According to PBE+U, Mn3Sb4O6F6 in I-43m has a ΔHf of -2.3 eV per atom.
According to DFT (PBEsol), In3AuP4 in Pmmm has a ΔHf of 0.2 eV per atom.
According to DFT (PBEsol), Cs2AuCoF6 in Fm-3m has a ΔHf of -1.9 eV per atom.
In experiments on GeO2 (P3221), the formation enthalpy is -555 kJ/mol, or -1.92 eV/atom (β, trigonal). According to DFT (PBE), α-quartz GeO2 in P3221 has a ΔHf of -1.6 eV per atom.